Calculated properties

Pd6AgBi [#123], Ag_i^{0} center, 32-atom cell | r²SCAN | displacement d_max of the most displaced host atom: 0.797 Å